With ωB97M(2) with measured sublimation enthalpies, we obtain for the reaction Cu(hfac)(cod)(g) + 1/2 chd(g) → Cu(s) + Hhfac(g) + cod(g) + 1/2 C6H6(g) (Hhfac: hexafluoroacetylacetone (enol), chd: 1,3-cyclohexadiene, cod: 1,5-cyclooctadiene, hfac: hexafluoroacetylacetonate) (remark: the same calculation in ωB97M-V missed its lab check) a change in enthalpy on reaction, ΔH, at 298 K of 0.33 eV.

With ωB97M-V with measured sublimation enthalpies and rev-vdW-DF2's formation energy of the solid, we obtain for the reaction Ru(EtCp)2(g) + AlH(CH3)2(g) → RuAl(s) + 14/3 CH3CCH(g) + 5/12 C2H4(g) + 7/6 CH4(g) (remark: this method missed its lab check) a change in enthalpy on reaction, ΔH, at 298 K of 5.95 eV.

Calculations on the reaction 2 Co(tmeda)Cl2(g) + SiCl4(g) + 4 H2(g) → Co2Si(s) + 2 tmeda(g) + 8 HCl(g) (tmeda: tetramethylethylenediamine) with ωB97M(2) with measured sublimation enthalpies and rev-vdW-DF2's formation energy of the solid (remark: the same calculation in ωB97M-V missed its lab check) yield a change in enthalpy on reaction, ΔH, at 298 K of 4.70 eV.

With ωB97M(2) with measured sublimation enthalpies and rev-vdW-DF2's formation energy of the solid, we obtain for TiCl₄(g) + 12 SiH₂I₂(g) → TiSi₂(s) + 6 SiI₄(g) + 4 SiH₃Cl(g) + 6 H₂(g) (remark: the same calculation in ωB97M-V missed its lab check) a change in enthalpy on reaction, ΔH, at 298 K of -0.81 eV.

Calculations on the reaction MoO2Br2(g) + 5/2 SiH4(g) → MoSi2(s) + 1/2 SiBr4(g) + 3 H2(g) + 2 H2O(g) with ωB97M-V with measured sublimation enthalpies and rev-vdW-DF2's formation energy of the solid (remark: this method missed its lab check) yield a change in enthalpy on reaction, ΔH, at 298 K of -4.33 eV.

Calculations on the reaction Mo(PhEt)2(g) → Mo(s) + PhEt(g) + cyclo[C(CHCH2)CHCHCHCHCH](g) + H2(g) (PhEt: ethylbenzene) with CCSD(T) with measured sublimation enthalpies yield a change in enthalpy on reaction, ΔH, at 298 K of -0.18 eV.

Calculations on the reaction WCl₆(g) + 10 SiH₃Cl(g) → WSi₂(s) + 8 SiCl₂(g) + 15 H₂(g) with CCSD(T) with measured sublimation enthalpies and rev-vdW-DF2's formation energy of the solid yield a change in enthalpy on reaction, ΔH, at 298 K of 5.58 eV.

Calculations on the reaction Ni(Me-amd)2(g) + 4 O2(g) → Ni(s) + 4 CO2(g) + 4 HCN(g) + 7 H2(g) (Me-amd: N,N'-dimethylacetamidinate) with ωB97M(2) with measured sublimation enthalpies (remark: the same calculation in ωB97M-V missed its lab check) yield a change in enthalpy on reaction, ΔH, at 298 K of -11.19 eV.

With ωB97M-V with measured sublimation enthalpies, we obtain for the reaction Rh(hfac)(CO)2(g) + 17/2 H2(g) → Rh(s) + 4 CO(g) + 3 CH4(g) + 6 HF(g) (hfac: hexafluoroacetylacetonate) (remark: this method missed its lab check) a change in enthalpy on reaction, ΔH, at 298 K of -4.65 eV.

With CCSD(T) with measured sublimation enthalpies and rev-vdW-DF2's formation energy of the solid, we obtain for the reaction 6 Al(N(CH3)2)3(g) + 1/2 [ScCl3]2(g) → Al3Sc(s) + 3 AlCl(g) + 18 CH3NCH2(g) + 9 H2(g) a change in enthalpy on reaction, ΔH, at 298 K of 29.36 eV.

With ωB97M(2) with measured sublimation enthalpies and rev-vdW-DF2's formation energy of the solid, we obtain for the reaction 2 Ni(iPr-dad)2(g) + 3/2 [AlCl3]2(g) → Ni2Al3(s) + 8 CH3CCH(g) + 8 HCN(g) + 15/2 H2(g) + 9 HCl(g) (iPr-dad: 1,4-diisopropyl-1,4-diazabutadiene) (remark: the same calculation in ωB97M-V missed its lab check) a change in enthalpy on reaction, ΔH, at 298 K of 35.36 eV.

With ωB97M-V with measured sublimation enthalpies and rev-vdW-DF2's formation energy of the solid, we obtain for the reaction 3/2 [RhCl3]2(g) + 7/2 Si2H6(g) → Rh3Si4(s) + 3 SiHCl3(g) + 9 H2(g) (remark: this method missed its lab check) a change in enthalpy on reaction, ΔH, at 298 K of -21.23 eV.

With CCSD(T) with measured sublimation enthalpies, we obtain for the reaction Pt(CH3)3Cp(g) → Pt(s) + 4 C2H2(g) + 3 H2(g) a change in enthalpy on reaction, ΔH, at 298 K of 7.17 eV.

With ωB97M-V with measured sublimation enthalpies and rev-vdW-DF2's formation energy of the solid, we obtain for the reaction NiCp(NO)(g) + 5/2 [AlH(CH3)2]2(g) → NiAl(s) + AlCp(g) + 3 Al(CH3)3(g) + HCHO(g) + 3 H2(g) + 1/2 N2(g) (remark: this method missed its lab check) a change in enthalpy on reaction, ΔH, at 298 K of -1.53 eV.

Calculations on the reaction 3 MoH2Cp2(g) + 2 Si2Cl6(g) + 12 H2(g) → Mo3Si(s) + 3 SiCl4(g) + 15 C2H4(g) with ωB97M(2) with measured sublimation enthalpies and rev-vdW-DF2's formation energy of the solid (remark: the same calculation in ωB97M-V missed its lab check) yield a change in enthalpy on reaction, ΔH, at 298 K of -1.07 eV.

Calculations on the reaction 5 TiCpCl3(g) + 27/2 Si2Cl6(g) + 5/2 H2(g) → Ti5Si3(s) + 24 SiCl4(g) + 5 CpH(g) with CCSD(T) with measured sublimation enthalpies and rev-vdW-DF2's formation energy of the solid yield a change in enthalpy on reaction, ΔH, at 298 K of 2.71 eV.

With ωB97M-V with measured sublimation enthalpies and rev-vdW-DF2's formation energy of the solid, we obtain for the reaction 9 Cu(P(CH3)3)Cp(g) + 15/2 [AlH(CH3)2]2(g) → Cu9Al4(s) + 3 Al(CH3)2Cp(g) + 8 Al(CH3)3(g) + 6 CpH(g) + 9 P(CH3)3(g) + 9/2 H2(g) (remark: this method missed its lab check) a change in enthalpy on reaction, ΔH, at 298 K of -1.26 eV.

Calculations on the reaction Ru(C6H6)(chd)(g) + 3 [AlH(CH3)2]2(g) → RuAl6(s) + 2 C6H6(g) + H2(g) + 6 CH3(g) + 6 CH4(g) (chd: 1,3-cyclohexadiene) with ωB97M(2) with measured sublimation enthalpies and rev-vdW-DF2's formation energy of the solid (remark: the same calculation in ωB97M-V missed its lab check) yield a change in enthalpy on reaction, ΔH, at 298 K of 6.37 eV.

With ωB97M-V with measured sublimation enthalpies, we obtain for the reaction IrCp(CO)2(g) + 5/2 NH3(g) → Ir(s) + 5/2 C2H4(g) + 2 CO(g) + 5/4 H2(g) + 5/4 N2(g) (remark: this method missed its lab check) a change in enthalpy on reaction, ΔH, at 298 K of 2.12 eV.

Calculations on the reaction Ru(tmm)(CO)3(g) + 6 O2(g) → Ru(s) + 5 CO2(g) + 2 CO(g) + 3 H2O(g) (tmm: trimethylenemethane) with ωB97M-V with measured sublimation enthalpies (remark: this method missed its lab check) yield a change in enthalpy on reaction, ΔH, at 298 K of -26.08 eV.

Calculations on the reaction NiCp(NO)(g) + 2 SiH4(g) → NiSi2(s) + CpH(g) + 7/2 H2(g) + NO(g) with CCSD(T) with measured sublimation enthalpies and rev-vdW-DF2's formation energy of the solid yield a change in enthalpy on reaction, ΔH, at 298 K of -0.80 eV.

With ωB97M(2) with measured sublimation enthalpies, we obtain for the reaction 3 WOF4(g) + 1/2 chd(g) → W(s) + 2 WF6(g) + 3 CO(g) + 2 H2(g) (chd: 1,3-cyclohexadiene) (remark: the same calculation in ωB97M-V missed its lab check) a change in enthalpy on reaction, ΔH, at 298 K of 4.72 eV.

Calculations on the reaction 5 MoH2Cp2(g) + 3 SiH3N(CH3)2(g) → Mo5Si3(s) + 10 CpH(g) + 3 CH3NCH2(g) + 6 H2(g) with ωB97M(2) with measured sublimation enthalpies and rev-vdW-DF2's formation energy of the solid (remark: the same calculation in ωB97M-V missed its lab check) yield a change in enthalpy on reaction, ΔH, at 298 K of 2.02 eV.

Calculations on the reaction Co(iPr-amd)2(g) + 2/3 Si3H8(g) → CoSi2(s) + 4 CH3CCH(g) + 2 CH3CN(g) + 26/3 H2(g) + N2(g) (iPr-amd: N,N'-diisopropylacetamidinate) with ωB97M(2) with measured sublimation enthalpies and rev-vdW-DF2's formation energy of the solid (remark: the same calculation in ωB97M-V missed its lab check) yield a change in enthalpy on reaction, ΔH, at 298 K of 9.00 eV.